Relaxed structures from a DFT study of an adatom of Au on free-standing monolayer MoSi2N4

They can include metastable forms and reference structures, such as a clean host or a free molecule. Learned potentials proposed many of the starting structures, and made any amorphous part.

A slab (AuMo36N144Si72, charge -1), relaxed in rev-vdW-DF2:
253
Lattice="17.4158 0 0 -8.7079 15.0825 0 0 0 23" pbc="T T F"
N 1.451 0.838 6.609
N 4.354 0.838 6.61
N 7.257 0.838 6.611
N 10.159 0.838 6.61
N 13.062 0.838 6.609
N 15.965 0.843 6.59
N 0 3.353 6.607
N 2.903 3.352 6.61
N 5.805 3.352 6.611
N 8.708 3.352 6.611
N 11.611 3.352 6.611
N 14.513 3.353 6.607
N -1.451 5.866 6.608
N 1.451 5.866 6.609
N 4.354 5.865 6.611
N 7.257 5.865 6.611
N 10.159 5.865 6.611
N 13.062 5.866 6.609
N -2.903 8.379 6.609
N 0 8.379 6.609
N 2.903 8.379 6.609
N 5.805 8.379 6.611
N 8.708 8.379 6.611
N 11.611 8.379 6.609
N -4.353 10.893 6.608
N -1.451 10.893 6.609
N 1.45 10.893 6.608
N 4.353 10.892 6.607
N 7.257 10.893 6.609
N 10.16 10.892 6.607
N -5.804 13.406 6.607
N -2.902 13.407 6.609
N 0 13.407 6.609
N 2.901 13.406 6.607
N 5.801 13.404 6.59
N 8.713 13.404 6.59
Si -0.002 1.675 7.118
Si 2.9 1.674 7.119
Si 5.804 1.675 7.118
Si 8.709 1.675 7.118
Si 11.613 1.674 7.119
Si 14.515 1.675 7.118
Si -1.451 4.189 7.116
Si 1.45 4.189 7.117
Si 4.353 4.189 7.118
Si 7.257 4.19 7.118
Si 10.16 4.189 7.118
Si 13.063 4.189 7.117
Si -2.902 6.703 7.116
Si 0 6.703 7.116
Si 2.902 6.704 7.117
Si 5.805 6.705 7.118
Si 8.708 6.705 7.118
Si 11.611 6.704 7.117
Si -4.354 9.217 7.116
Si -1.451 9.217 7.116
Si 1.451 9.217 7.116
Si 4.354 9.219 7.117
Si 7.257 9.22 7.119
Si 10.159 9.219 7.117
Si -5.806 11.731 7.116
Si -2.903 11.731 7.116
Si 0 11.731 7.116
Si 2.903 11.731 7.116
Si 5.805 11.733 7.118
Si 8.708 11.733 7.118
Si -7.259 14.243 7.118
Si -4.356 14.244 7.117
Si -1.451 14.244 7.117
Si 1.453 14.244 7.117
Si 4.356 14.243 7.118
Si 7.257 14.245 7.086
N 7.257 14.245 8.817
N -0.005 1.677 8.856
N 2.901 1.675 8.859
N 5.804 1.676 8.859
N 8.709 1.676 8.859
N 11.612 1.675 8.859
N 14.518 1.676 8.856
N -1.451 4.191 8.856
N 1.45 4.189 8.858
N 4.353 4.189 8.859
N 7.257 4.19 8.859
N 10.16 4.189 8.859
N 13.063 4.189 8.858
N -2.902 6.704 8.857
N 0 6.704 8.857
N 2.902 6.704 8.858
N 5.805 6.704 8.859
N 8.708 6.704 8.859
N 11.611 6.704 8.858
N -4.353 9.217 8.857
N -1.451 9.217 8.857
N 1.451 9.217 8.857
N 4.354 9.218 8.858
N 7.257 9.219 8.859
N 10.159 9.218 8.858
N -5.804 11.73 8.856
N -2.902 11.73 8.857
N 0 11.73 8.857
N 2.901 11.73 8.856
N 5.802 11.735 8.856
N 8.711 11.735 8.856
N -7.258 14.24 8.856
N -4.355 14.244 8.858
N -1.451 14.244 8.858
N 1.453 14.244 8.858
N 4.356 14.24 8.856
Mo 2.898 -0.001 10.104
Mo 5.804 -0.001 10.104
Mo 8.709 -0.001 10.104
Mo -1.451 2.513 10.103
Mo 1.448 2.51 10.104
Mo 4.352 2.512 10.105
Mo 7.257 2.513 10.105
Mo 10.162 2.512 10.105
Mo 13.066 2.51 10.104
Mo -2.902 5.027 10.103
Mo -0.001 5.027 10.103
Mo 2.901 5.027 10.104
Mo 5.805 5.028 10.105
Mo 8.708 5.028 10.105
Mo 11.612 5.027 10.104
Mo -4.353 7.542 10.103
Mo -1.451 7.542 10.103
Mo 1.451 7.542 10.103
Mo 4.354 7.543 10.104
Mo 7.257 7.544 10.105
Mo 10.159 7.543 10.104
Mo -5.805 10.056 10.103
Mo -2.902 10.055 10.103
Mo 0 10.055 10.103
Mo 2.903 10.056 10.103
Mo 5.806 10.06 10.105
Mo 8.707 10.06 10.104
Mo -7.258 12.569 10.103
Mo -4.354 12.569 10.103
Mo -1.451 12.568 10.103
Mo 1.452 12.568 10.103
Mo 4.355 12.569 10.103
Mo 7.257 12.599 10.095
Mo 2.908 15.081 10.104
Mo 5.832 15.067 10.095
Mo 8.682 15.067 10.095
N 5.805 1.675 11.35
N 8.709 1.675 11.35
N -1.451 4.191 11.348
N 1.451 4.189 11.348
N 4.353 4.189 11.35
N 10.16 4.189 11.35
N 13.063 4.189 11.348
N -2.902 6.704 11.349
N 0 6.704 11.349
N 2.902 6.704 11.349
N 5.805 6.705 11.35
N 8.708 6.704 11.35
N 11.611 6.704 11.349
N -4.353 9.217 11.349
N -1.451 9.217 11.349
N 1.451 9.217 11.349
N 4.354 9.218 11.349
N 10.159 9.218 11.348
N -5.804 11.73 11.348
N -2.902 11.73 11.349
N 0 11.73 11.349
N 2.901 11.73 11.348
N -4.354 14.244 11.348
N -1.451 14.244 11.349
N 1.452 14.244 11.348
N 7.257 14.245 11.287
N -0.012 1.666 11.352
N 2.899 1.674 11.351
N 11.614 1.674 11.351
N 14.526 1.666 11.352
N 7.257 4.19 11.35
N 7.257 9.222 11.351
N 5.808 11.747 11.352
N 8.705 11.747 11.352
N -7.272 14.239 11.352
N 4.369 14.239 11.352
Si -0.012 1.655 13.088
Si 2.895 1.671 13.093
Si 5.803 1.674 13.092
Si 8.71 1.674 13.092
Si 11.618 1.671 13.093
Si 14.525 1.655 13.088
Si -1.451 4.182 13.092
Si 1.446 4.184 13.09
Si 4.351 4.188 13.092
Si 7.257 4.19 13.092
Si 10.162 4.188 13.092
Si 13.067 4.184 13.09
Si -2.902 6.701 13.092
Si 0 6.701 13.092
Si 2.902 6.704 13.092
Si 5.805 6.706 13.092
Si 8.708 6.706 13.092
Si 11.611 6.704 13.092
Si -4.356 9.219 13.092
Si -1.451 9.217 13.092
Si 1.453 9.219 13.092
Si 4.356 9.224 13.09
Si 7.257 9.226 13.093
Si 10.157 9.224 13.09
Si -5.812 11.735 13.092
Si -2.905 11.731 13.092
Si 0.002 11.732 13.092
Si 2.909 11.735 13.092
Si 5.817 11.752 13.088
Si 8.696 11.752 13.088
Si -7.281 14.244 13.088
Si -4.361 14.243 13.09
Si -1.451 14.244 13.092
Si 1.458 14.243 13.09
Si 4.378 14.244 13.088
N 1.446 0.835 13.601
N 4.352 0.837 13.596
N 7.257 0.838 13.597
N 10.161 0.837 13.596
N 13.067 0.835 13.601
N 0 3.346 13.589
N 14.513 3.346 13.589
N 2.901 3.35 13.596
N 5.805 3.351 13.597
N 8.708 3.351 13.597
N 11.612 3.35 13.596
N -1.451 5.863 13.597
N 1.451 5.864 13.596
N 4.354 5.865 13.597
N 7.257 5.866 13.597
N 10.159 5.865 13.597
N 13.062 5.864 13.596
N -2.903 8.379 13.597
N 0 8.379 13.597
N 2.904 8.38 13.596
N 5.806 8.381 13.596
N 8.707 8.381 13.596
N 11.609 8.38 13.596
N -4.356 10.894 13.597
N -1.451 10.893 13.597
N 1.453 10.894 13.597
N 4.359 10.896 13.59
N 7.257 10.899 13.601
N 10.154 10.896 13.589
N -5.81 13.41 13.589
N -2.904 13.407 13.596
N 0.001 13.407 13.596
N 2.908 13.41 13.59
N 15.964 0.86 13.658
N 5.786 13.396 13.659
N 8.727 13.396 13.659
Si 7.257 14.245 14.112
Au 7.258 14.247 16.41
